Calculated properties

Within DFT-r2SCAN, BeGdC2 (P4_2/mbc) is found to have a cell volume per atom of 11 Å³/atom.